Computed values

## bare Ru(0001), reaction [C2H3O2]* + Ru(acac)3 → acac* + [C2H3O2]Ru(acac)2* (Ru(acac)3 = tris(acetylacetonato)ruthenium) at a full inhibitor layer of acetic acid (bound by AcOH → C2H3O2* + ½ H2; 7.6 per nm²), 1.57 nm² cell, gas at 10 Pa
transition-state theory on optB88-vdW//r2SCAN+rVV10 results
remark: not checked against measurements; a structure isn't fully relaxed; a surface atom is drawn up, over an unknown barrier; from a constrained structure, not a true saddle; with estimated vibrations
base-10 logarithm of the unimolecular rate constant from the adsorbed state in s⁻¹ at 250 °C: -46.2